With r²SCAN, we obtain for HfZr3Au6In6 (I-42m) (-1.6% equibiaxial strain in (001)) a V/N of 19.7 Å3/atom.

With GGA-PBE, we obtain for Na2BiSbO6 (R3) a V/N of 14.4 Å3/atom.